DFT results

DFT-r2SCAN run on ordered Hf0.875Ti0.125C (R-3m, no. 166), W dopant on a Hf site (WHf) (site 2 of 4), 1 in 21 finished: electronic density of states near the Fermi level (within about 0.4 eV) = 0.159 states/eV per atom
DFT-HSE06 run on CrB-type niobium monoboride (Cmcm, no. 63), Cl dopant on a B site (ClB), 1 in 14 finished: electronic density of states near the Fermi level (within about 0.4 eV) = 0.286 states/eV per atom
DFT-HSE06 run on Zr7C3N4 (Cm), neutral C vacancy (site 2 of 3), 42-atom cell finished: electronic density of states near the Fermi level (within about 0.4 eV) = 0.222 states/eV per atom
rVV10 run on 3R-niobium(IV) selenide (R3m, no. 160), Ta dopant on a Nb site (TaNb), 8.33% Ta (remark: doubtful: the cells may differ in a second way, such as a distortion that only some of them made, so their differences needn't come from the stated change) finished: electronic density of states near the Fermi level (within about 0.4 eV) = 0.711 states/eV per atom
DFT-r2SCAN run on Pt3In7 (Im-3m, no. 229), Al dopant on a Pt site (AlPt), 1 in 12 finished: electronic density of states near the Fermi level (within about 0.4 eV) = 0.206 states/eV per atom
DFT-PBEsol run on Ba2SrZn (P4/mmm, no. 123), neutral antisite Sr on the Ba sublattice (SrBa), 32-atom cell finished: electronic density of states near the Fermi level (within about 0.4 eV) = 1.111 states/eV per atom
DFT-PBEsol run on NbMn4In (F-43m, no. 216), Pb dopant on an In site (PbIn), 1 in 4 finished: electronic density of states near the Fermi level (within about 0.4 eV) = 1.162 states/eV per atom, DOS spin polarization near EF = 33.10 %, net spin magnetic moment per cell = 12.82 Bohr magnetons, max. atomic spin moment ms = 0.934 Bohr magnetons
DFT-PBEsol run on Fe3Co2NiGe3 (Amm2, no. 38) finished: electronic density of states near the Fermi level (within about 0.4 eV) = 0.923 states/eV per atom, DOS spin polarization near EF = -67.21 %, max. atomic spin moment ms = 2.385 Bohr magnetons
DFT-HSE06 run on Sr2AgCu3As4 (P-4m2) finished: electronic density of states near the Fermi level (within about 0.4 eV) = 0.274 states/eV per atom
r2SCAN+rVV10 run on scandium monotelluride (P63/mmc, no. 194), Mn dopant on a Sc site (MnSc), 1 in 16 finished: electronic density of states near the Fermi level (within about 0.4 eV) = 0.626 states/eV per atom, DOS spin polarization near EF = -1.36 %, net spin magnetic moment per cell = 4.558 Bohr magnetons, max. atomic spin moment ms = 4.305 Bohr magnetons
DFT-PBEsol run on Cu3Pt2Ag4 (Fmm2, no. 42) finished: electronic density of states near the Fermi level (within about 0.4 eV) = 0.366 states/eV per atom, ΔE_mix vs. I4/mmm Pt5Ag4 and I4/mmm Cu5Ag4 = -38.64 meV atom⁻¹
BEEF-vdW run on Ta2Nb4As3P3 (Cm, no. 8), Ge dopant on a P site (GeP) (next to 5 Nb and 1 Ta), 1 in 9 finished: electronic density of states near the Fermi level (within about 0.4 eV) = 0.316 states/eV per atom
HISS run on HfTa2Nb3N6 (P-6m2, no. 187), S dopant on a N site (SN) (next to 6 Nb), 1 in 24 finished: electronic density of states near the Fermi level (within about 0.4 eV) = 0.152 states/eV per atom
OFR2 run on ordered Hf2NiAs0.25P0.75 (Cm, no. 8) finished: electronic density of states near the Fermi level (within about 0.4 eV) = 0.621 states/eV per atom
DFT-r2SCAN run on Ag4Zn2Al (Cmmm), Sn substituting for Al, 1 in 4 finished: electronic density of states near the Fermi level (within about 0.4 eV) = 0.261 states/eV per atom
DFT-PBEsol run on La2Pd4Zn3In (P-4m2, no. 115) finished: electronic density of states near the Fermi level (within about 0.4 eV) = 0.576 states/eV per atom
WC run on YPdGa2Al4 (P4/mmm), neutral Pd vacancy, 32-atom cell finished: electronic density of states near the Fermi level (within about 0.4 eV) = 0.256 states/eV per atom
SG4 run on V7Pd (I4/mmm, no. 139) finished: electronic density of states near the Fermi level (within about 0.4 eV) = 1.072 states/eV per atom
DFT-HSE06 run on A15 Ta3Sn finished: electronic density of states near the Fermi level (within about 0.4 eV) = 0.810 states/eV per atom
DFT-HSE06 run on CaGa4 (P-1), neutral Ga vacancy (site 1 of 2), 25-atom cell finished: electronic density of states near the Fermi level (within about 0.4 eV) = 0.223 states/eV per atom
DFT-HSE06 run on MgPtPdAg (Pmmm), neutral Pt-on-Ag antisite, 32-atom cell finished: electronic density of states near the Fermi level (within about 0.4 eV) = 0.336 states/eV per atom
r2SCAN+D3(BJ) run on PtTiNb2S8 (P3m1), neutral Pt-on-S antisite (site 2 of 8), 36-atom cell finished: electronic density of states near the Fermi level (within about 0.4 eV) = 0.389 states/eV per atom
optB88-vdW run on Ti2NbAl9 (I4/mmm, no. 139) finished: electronic density of states near the Fermi level (within about 0.4 eV) = 0.369 states/eV per atom
DFT-r2SCAN run on HfTi5N5 (C2/m) finished: electronic density of states near the Fermi level (within about 0.4 eV) = 0.465 states/eV per atom
DFT-r2SCAN run on trinickel silicide (Pm-3m, no. 221), Cu dopant on a Ni site (CuNi), 1 in 24 finished: electronic density of states near the Fermi level (within about 0.4 eV) = 0.520 states/eV per atom
DFT (LDA) run on Sc3PdGa5 (P-62m, no. 189) finished: electronic density of states near the Fermi level (within about 0.4 eV) = 0.308 states/eV per atom
r2SCAN+SOC run on Ba2PtPdGa6 (R-3m), neutral Pt vacancy, 40-atom cell finished: electronic density of states near the Fermi level (within about 0.4 eV) = 0.331 states/eV per atom
DFT-r2SCAN run on CoNiCu3Al5 (P4mm, no. 99), Cd dopant on an Al site (CdAl) (site 5 of 5), 1 in 20 finished: electronic density of states near the Fermi level (within about 0.4 eV) = 0.219 states/eV per atom, DOS spin polarization near EF = 6.17 %, net spin magnetic moment per cell = 2.588 Bohr magnetons, max. atomic spin moment ms = 0.854 Bohr magnetons
HISS run on RhPdZnGa (P4mm), neutral Pd-on-Zn antisite, 32-atom cell finished: electronic density of states near the Fermi level (within about 0.4 eV) = 0.198 states/eV per atom
DFT-HSE06 run on Ca4Rh3H12 (Im-3m) finished: electronic density of states near the Fermi level (within about 0.4 eV) = 0.114 states/eV per atom
DFT-PBEsol run on Pt3Au (Pmmm, no. 47), neutral antisite Au on the Pt sublattice (AuPt) (next to 2 Au and 10 Pt), 32-atom cell finished: electronic density of states near the Fermi level (within about 0.4 eV) = 1.180 states/eV per atom
DFT-r2SCAN run on Hf2Ge (I4/mcm, no. 140), Ta dopant on a Hf site (TaHf), 1 in 16 finished: electronic density of states near the Fermi level (within about 0.4 eV) = 0.369 states/eV per atom